Calculated properties

Formula & Symmetry & System & Functional & Result \\
\hline
cubic Cu$_{3}$Ag & Pm-3m & on the lattice of Pt3Ag & DFT-r2SCAN & average nearest-neighbor distance ⟨d$_{NN}$⟩ 2.809 Å; avg. NN distance at the Cu site (12 neighbors) 2.809 Å \\
tetragonal FeNi$_{3}$Pt$_{4}$ & I4/mmm & - & SevenNet-l3i5 (machine-learned potential) & Voigt–Reuss–Hill shear modulus 86.36 GPa; Young's modulus (Voigt–Reuss–Hill average) 232.2 GPa; second-order elastic constant C$_{11}$ 380.0 GPa; second-order elastic constant C$_{12}$ 165.7 GPa; second-order elastic constant C$_{13}$ 209.9 GPa; second-order elastic constant C$_{33}$ 306.5 GPa \\
tetragonal GdCdAsO & P4/nmm & on the lattice of GdZnAsO & LC-ωPBE & maximum local spin moment 6.808 μB \\
tetragonal Tl$_{3}$SeO$_{4}$F & I4/mcm & - & DFT-r2SCAN & calculated smallest direct gap 3.338 eV \\
tetragonal RhPtAl$_{2}$ & P4/mmm & - & DFT-PBEsol & E$_{f}$ -1.03 eV/atom \\
tetragonal Au$_{3}$TaTe$_{4}$ & P-42m & +2% biaxial strain in the (001) plane & DFT-PBEsol & calculated bandgap 0.00 eV \\
BaAl2TiO6 & R-3 & on the lattice of BaAl2HfO6 & DFT-PBEsol & calculated bandgap 3.04 eV \\
Y2MnNi4P3 & P-4m2 & - & DFT-r2SCAN & V/N 14.4 A^3/atom \\
rhombohedral KBiZr$_{2}$O$_{6}$ & R3 & - & HSE12s & calculated bandgap 5.13 eV \\
monoclinic V$_{5}$Se$_{2}$S$_{2}$ & C2/m & +1.2% biaxial strain in the (001) plane & r2SCAN+D3(BJ) & density of states within about 0.2 eV of the Fermi energy 0.662 states/eV per atom \\
tetragonal Zr$_{4}$Cu$_{3}$ & I4/mmm & - & DFT-r2SCAN & density 7.246 g cm⁻³; average nearest-neighbor distance ⟨d$_{NN}$⟩ 2.768 Å; lattice parameter a 3.250 Å; c 24.11 Å; first-shell ⟨d⟩ at the Zr site 3.096 Å \\
orthorhombic Ag$_{2}$GeSTe$_{2}$ & Cmc2$_{1}$ & - & TASK & hole effective mass (harmonic mean over directions) 0.774 m₀; median of the energy distribution of optical transitions 3.837 eV \\